| Formula | Space group | Case | Method | Remark | Boron acceptor ionization energy [eV] | Trap depth of the deepest defect level, relative to the nearest band edge [eV] |
|---|---|---|---|---|---|---|
| Al₂BeSiP₄ | Pc | point defect B(Si) | a hydrogen-like model (on r²SCAN's band mass) | a hydrogen-like estimate | 0.09 | 0.09 |